Calculated properties

## LiNbO3 (C2/m, #12), +1% uniaxial strain along [010]
DFT-PBEsol results
unit-cell parameter a: 5.009 Å
lattice constant b: 9.726 Å
c-axis length: 5.049 Å
crystal density: 4.067 g/cm³
avg. NN distance rNN: 1.964 Å
shortest Li–X distance (X in the first shell): 2.032 Å
measured: unstrained LiNbO3 (trigonal 3m, R3c): density = 4.64 g/cm³ (single crystal)

## C15b HfNi5
DFT-PBEsol results
unit-cell parameter a: 6.579 Å
crystal density: 11.01 g/cm³
avg. NN distance rNN: 2.448 Å
shortest Hf–X distance (X in the first shell): 2.729 Å
longest center-to-vertex distance in the Hf coordination polyhedron: 2.849 Å
measured: a = 6.69 Å (fcc)